DFT results

Li₂MgN₂Zn (R3m, #160), neutral Zn vacancy (V_{Zn}), 24-atom cell, from the pure elements; HSE06 (remark: doubtful: it includes the strain energy of another functional's geometry); energy of formation: 4.0 eV
MoSeTe₃W, neutral Te vacancy (V_{Te}) (site 1 of 3) in a sheet, 36-atom cell, from the pure elements; HSE06 (remark: doubtful: it includes the strain energy of another functional's geometry); energy of formation: 2.8 eV
MgO₂Zn (C222, #21), neutral O vacancy (V_{O}) (site 1 of 2), 24-atom cell, from the pure elements; HSE06; energy of formation: 5.0 eV
Co₂Ge₃Ni₆Si (Pm, #6), neutral antisite Si on the Co sublattice (Si_{Co}) (next to 3 Ge, 8 Ni and 2 Si), 24-atom cell, from the pure elements; HSE06 (remark: doubtful: it includes the strain energy of another functional's geometry); energy of formation: 0.4 eV
Ca2Pt7ZnP3 (I-4m2), neutral Pt vacancy (site 1 of 4), 26-atom cell, from the pure elements; PET-OMAD-S (machine-learned potential); energy of formation: 1.3 eV
Mo₂NbSe₈W (Cm, #8), neutral antisite Se on the Mo sublattice (Se_{Mo}) (site 2 of 2), 24-atom cell, from the pure elements; rVV10; energy of formation: 4.5 eV
TaPtSe2Te2 (P-3m1), neutral Se-on-Pt antisite, 24-atom cell, from the pure elements; rVV10; energy of formation: 1.6 eV
MnPdO4 (P21/c), neutral O vacancy (next to 2 Mn and 1 Pd), 36-atom cell, from the pure elements; PBEsol (remark: doubtful: it relaxed to a cell whose proportions differ from the given one's by over 8%); energy of formation: 2.1 eV
Ti4Co3 (R-3), neutral Ti vacancy (next to 8 Ti), 28-atom cell, Ti-rich; r2SCAN (remark: doubtful); energy of formation: 0.3 eV
K₃SeTaTe₃ (R3m, #160), neutral Ta vacancy (V_{Ta}), 32-atom cell, from the pure elements; MACE-MPA-0 (machine-learned potential); energy of formation: 2.6 eV
Fr2LiInCl6 (Fm-3m), neutral Fr vacancy, 30-atom cell, from the pure elements; PBEsol; energy of formation: 5.5 eV
O₈Ti₄V (C2/m, #12), neutral Ti vacancy (Vac_{Ti}) (site 3 of 3), 26-atom cell, from the pure elements; r2SCAN; energy of formation: 3.7 eV
BaO₄SiSr (P2₁/m, #11), neutral O vacancy (V_{O}) (site 2 of 3), 56-atom cell, from the pure elements; PBEsol; energy of formation: 5.9 eV
Ba3MnSn2O9 (P-3m1), neutral Sn vacancy, 30-atom cell, from the pure elements; r2SCAN+rVV10; energy of formation: 9.5 eV
Mg8YAg4 (C2/m), neutral Mg-on-Ag antisite, 26-atom cell, from the pure elements; r2SCAN; energy of formation: 0.4 eV
Bi₂MnTe₄ (P1̄, #2), neutral antisite Bi on the Te sublattice (Bi_{Te}) (site 3 of 4), 28-atom cell, from the pure elements; PBEsol (remark: not the ground state); energy of formation: 0.6 eV